{"formula": "cubic AlBa2O6Os", "sg": "No. 225", "xc": "DFT-r2SCAN", "remark": "not the ground state; doubtful", "maximum local spin moment [Bohr magnetons]": 1.348}
{"formula": "rhombohedral Fe8Mn3O16Zn", "sg": "No. 160", "xc": "PBE+U", "maximum local spin moment [Bohr magnetons]": 4.480}
{"formula": "monoclinic Br2Cr", "sg": "No. 12", "case": "under 3 GPa", "xc": "rVV10", "remark": "not the ground state", "maximum local spin moment [Bohr magnetons]": 3.462}
{"formula": "rhombohedral Co3Ga3MnPb", "sg": "No. 146", "xc": "DFT-PBEsol", "maximum local spin moment [Bohr magnetons]": 3.014}